First-principles data

formula	symmetry	case	theory	formation energy [eV]
YH2Cl	P6/mmm	neutral Cl vacancy, 32-atom cell, from the pure elements	SevenNet-l3i5 (machine-learned potential)	3.51